r2SCAN+rVV10 run on BiSn (P4/nmm, No. 129), 119Sn Mössbauer spectrum finished: Sn Mössbauer isomer shift with respect to CaSnO3 or SnO2 = 2.85 mm/s, ΔEQ(Sn) = 0.01 mm/s
r²SCAN run on Fe3Li5O10Sn2 (P-1, No. 2), 119Sn Mössbauer spectrum finished: Sn Mössbauer isomer shift with respect to CaSnO3 or SnO2 = 0.24 mm/s, ΔEQ(Sn) = -0.36 mm/s, electric field gradient (EFG) Vzz at tin nuclei = 4.29 ×10²¹ V/m², Sn-site field-gradient asymmetry parameter = 0.25
r²SCAN run on Ca5Pt2Sn (I4/mcm, No. 140), 119Sn Mössbauer spectrum finished: Sn Mössbauer isomer shift with respect to CaSnO3 or SnO2 = 1.92 mm/s, ΔEQ(Sn) = -0.12 mm/s, electric field gradient (EFG) Vzz at tin nuclei = 1.39 ×10²¹ V/m², Sn-site field-gradient asymmetry parameter = 0.00
r2SCAN+rVV10 run on SeSn (Cmcm, No. 63), 119Sn Mössbauer spectrum finished: Sn Mössbauer isomer shift with respect to CaSnO3 or SnO2 = 3.30 mm/s, ΔEQ(Sn) = 1.40 mm/s, electric field gradient (EFG) Vzz at tin nuclei = -15.2 ×10²¹ V/m², Sn-site field-gradient asymmetry parameter = 0.86
r2SCAN+rVV10 run on C12H14F3NO4SSn (P-1, No. 2), 119Sn Mössbauer spectrum finished: Sn Mössbauer isomer shift with respect to CaSnO3 or SnO2 = 3.39 mm/s, ΔEQ(Sn) = 3.01 mm/s, electric field gradient (EFG) Vzz at tin nuclei = -35.7 ×10²¹ V/m², Sn-site field-gradient asymmetry parameter = 0.32
r²SCAN run on IrRuScSn (F-43m, No. 216), 119Sn Mössbauer spectrum finished: Sn Mössbauer isomer shift with respect to CaSnO3 or SnO2 = 1.17 mm/s, ΔEQ(Sn) = 0.00 mm/s
r²SCAN run on Hf6NiSn2 (P-62m, No. 189), 119Sn Mössbauer spectrum finished: Sn Mössbauer isomer shift with respect to CaSnO3 or SnO2 = 1.65 mm/s, ΔEQ(Sn) = -1.11 mm/s, electric field gradient (EFG) Vzz at tin nuclei = 13.4 ×10²¹ V/m², Sn-site field-gradient asymmetry parameter = 0.00
r2SCAN+rVV10 run on Cl4HgSnTl2 (C2/m, No. 12), 119Sn Mössbauer spectrum finished: Sn Mössbauer isomer shift with respect to CaSnO3 or SnO2 = 4.35 mm/s, ΔEQ(Sn) = -0.35 mm/s, electric field gradient (EFG) Vzz at tin nuclei = 3.73 ×10²¹ V/m², Sn-site field-gradient asymmetry parameter = 0.89